First-principles data

## YCoAl$_5$ (space group P4/mmm, #123), Fe$_{Co}$ center, x_Fe = 16.7%
DFT (PBEsol) results
electronic density of states near the Fermi level (within about 0.4 eV): 0.323 states/eV per atom

## Mo$_4$GaS$_8$ (space group F-43m, #216)
DFT-LDA results
electronic density of states near the Fermi level (within about 0.4 eV): 0.528 states/eV per atom
maximum local spin moment: 0.000 Bohr magnetons

## Pt5PdTe12 (space group C2/m)
rev-vdW-DF2 results
electronic density of states near the Fermi level (within about 0.4 eV): 0.347 states/eV per atom

## Mn5BGe3 (space group P63/mcm)
DFT (r2SCAN) results
electronic density of states near the Fermi level (within about 0.4 eV): 0.384 states/eV per atom
electron spin polarization in an energy window around E$_F$: -23.69 %
maximum local spin moment: 2.913 Bohr magnetons